Simulation summary

We ran r2SCAN+U, with HSE06's ε∞ on Gd2WO6 [P212121] and found that its highest Γ-point phonon frequency including LO–TO splitting is 839 cm⁻¹ and its zero-frequency birefringence is 0.363.

We ran r2SCAN on AuK<sub>4</sub>Cs<sub>5</sub> [I4/mmm] (remark: the magnetic order is undecided) and found that its magnetic moment per atom is 0.03 μB/atom.

When Au<sub>2</sub>TeS<sub>2</sub> [C2/m] is calculated with r2SCAN+rVV10, from the optical spectrum, the plasma frequency of the Drude term is 4.80 eV.

When Ho<sub>2</sub>SeS<sub>2</sub> [Fddd] is calculated with HSE06, the V/N is 26.6 Å3/atom.

When MoVCrO<sub>7</sub> [P-1] is calculated with r2SCAN+U (remark: without scattering by spins), the lattice thermal conductivity along the a axis at room temperature from the Boltzmann transport equation with r2SCAN+U is 3.03 W/(m·K), the r2SCAN+U phonon thermal conductivity in the b direction at room temperature from the Boltzmann transport equation is 2.10 W/(m·K), the c-axis lattice thermal conductivity at room temperature from the Boltzmann transport equation with r2SCAN+U is 2.32 W/(m·K), the maximum directional κ<sub>L</sub> at room temperature from the r2SCAN+U phonon Boltzmann transport equation is 3.11 W/(m·K) and the κ<sub>l</sub>,avg (300 K, isotopically pure, BTE, r²SCAN+U) is 2.49 W/(m·K).

When In<sub>3</sub>Sc<sub>7</sub> [Cmmm] (wavelength: 633, thickness: 10) is calculated with r2SCAN+rVV10, the CIELAB a* − b* is -6.1.

We ran r2SCAN on Ta<sub>3</sub>Bi<sub>7</sub>O<sub>18</sub>(010) surface [C2/m] and found that its E<sub>surf</sub> is 0.74 J/m2.

When Cs<sub>2</sub>BaTe<sub>2</sub>O<sub>6</sub>(10-11) surface [R-3m] is calculated with r2SCAN, the E<sub>surf</sub> is 0.16 J/m2.

We ran r2SCAN+rVV10 on CdSbS<sub>2</sub>Br [C2/m] and found that its incompressibility is 40 GPa.

We ran r2SCAN on sillenite-type Bi<sub>12</sub>GeO<sub>20</sub> (remark: without LO-TO splitting) and found that its ω<sub>max</sub>(Γ) is 709 cm⁻¹.

When AuPS<sub>4</sub>(101) surface [P-1] is calculated with r2SCAN+rVV10, the E<sub>surf</sub> is 0.12 J/m2.

When Al<sub>3</sub>IrSc<sub>3</sub>Ge<sub>2</sub>(21-30) surface [P-62m] is calculated with r2SCAN, the E<sub>surf</sub> is 1.48 J/m2.